| crystal | functional | Schottky barrier height for electrons [eV] | Schottky barrier height for holes [eV] |
|---|---|---|---|
| Ba/Ge(111) stack | r²SCAN with HSE06 band edges | 0.739 | -0.0868 |